Computed values

We ran r2SCAN on orthorhombic SrPt$_2$Zn$_5$ [Immm] and found that its volume-normalised absorption cross-section of a small spherical particle in water over 400–700 nm is 23 μm²/μm³ and its volume-normalised absorption cross-section of a small spherical particle in water over 700–1350 nm is 3.9 μm²/μm³.
We ran r2SCAN on orthorhombic Sr$_2$Cu$_5$Al$_5$ [Pmmm] and found that its volume-normalised absorption cross-section of a small spherical particle in water over 400–700 nm is 18 μm²/μm³ and its volume-normalised absorption cross-section of a small spherical particle in water over 700–1350 nm is 6.6 μm²/μm³.
We ran r2SCAN on Pd3Cu2Au2 [C2/m] and found that its volume-normalised absorption cross-section of a small spherical particle in water over 400–700 nm is 20 μm²/μm³ and its volume-normalised absorption cross-section of a small spherical particle in water over 700–1350 nm is 4.4 μm²/μm³.
We ran r2SCAN on orthorhombic Sc$_2$SnSe [Pmmn] and found that its volume-normalised absorption cross-section of a small spherical particle in water over 400–700 nm is 19 μm²/μm³ and its volume-normalised absorption cross-section of a small spherical particle in water over 700–1350 nm is 6.2 μm²/μm³.